Hf2PdPt in Pmn21
functional: r²SCAN
minimum hafnium–palladium bond distance d_min: 2.73 angstrom
minimum hafnium–platinum bond distance d_min: 2.77 angstrom

YZn3 in #63
functional: r²SCAN
shortest Zn–Zn bond length: 2.50 angstrom
minimum yttrium–zinc bond distance d_min: 2.99 angstrom

LaIrPdGe2 in #119
functional: r²SCAN
minimum iridium–germanium bond distance d_min: 2.50 angstrom
minimum palladium–germanium bond distance d_min: 2.50 angstrom
minimum lanthanum–germanium bond distance d_min: 3.31 angstrom

Fe6NiPd5 in #71
functional: r²SCAN
minimum iron–palladium bond distance d_min: 2.59 angstrom
minimum iron–nickel bond distance d_min: 2.61 angstrom

Na2LaSmS4 in P2/m
functional: r²SCAN
minimum samarium–sulfur bond distance d_min: 2.82 angstrom
minimum lanthanum–sulfur bond distance d_min: 2.88 angstrom
minimum sodium–sulfur bond distance d_min: 2.94 angstrom

CaLa2Zn9 in #166
functional: r²SCAN
shortest Zn–Zn bond length: 2.60 angstrom
minimum calcium–zinc bond distance d_min: 3.18 angstrom
minimum lanthanum–zinc bond distance d_min: 3.23 angstrom

K4HgAs2 in R-3m
functional: r2SCAN+rVV10
minimum mercury–arsenic bond distance d_min: 2.48 angstrom
minimum potassium–arsenic bond distance d_min: 3.27 angstrom

LiInTe2 in #33
functional: r2SCAN+rVV10
minimum lithium–tellurium bond distance d_min: 2.73 angstrom
minimum indium–tellurium bond distance d_min: 2.79 angstrom

Gd2Ni7 in #166
functional: r²SCAN
shortest Ni–Ni bond length: 2.41 angstrom
minimum gadolinium–nickel bond distance d_min: 2.81 angstrom

ScHfWO6 in #102
functional: r2SCAN+U
minimum tungsten–oxygen bond distance d_min: 1.93 angstrom
minimum hafnium–oxygen bond distance d_min: 2.06 angstrom
minimum scandium–oxygen bond distance d_min: 2.07 angstrom

Y2Au2GeSi in #187
functional: r²SCAN
minimum gold–germanium bond distance d_min: 2.49 angstrom
minimum gold–silicon bond distance d_min: 2.49 angstrom
minimum yttrium–gold bond distance d_min: 3.16 angstrom

ScRhIr2B in #123
functional: r²SCAN
minimum iridium–boron bond distance d_min: 2.05 angstrom
minimum rhodium–boron bond distance d_min: 2.06 angstrom
minimum scandium–rhodium bond distance d_min: 2.90 angstrom

NbOF3 in P212121
functional: r²SCAN
minimum niobium–oxygen bond distance d_min: 1.80 angstrom
minimum niobium–fluorine bond distance d_min: 1.86 angstrom

Y5IrPd4 in #123
functional: r²SCAN
minimum yttrium–iridium bond distance d_min: 2.97 angstrom
minimum yttrium–palladium bond distance d_min: 3.01 angstrom

(C3H5ON2)(NO3) in Cc
functional: r2SCAN+rVV10
minimum hydrogen–oxygen bond distance d_min: 1.02 angstrom
minimum hydrogen–nitrogen bond distance d_min: 1.04 angstrom
minimum carbon–hydrogen bond distance d_min: 1.07 angstrom
minimum oxygen–nitrogen bond distance d_min: 1.23 angstrom
minimum carbon–nitrogen bond distance d_min: 1.33 angstrom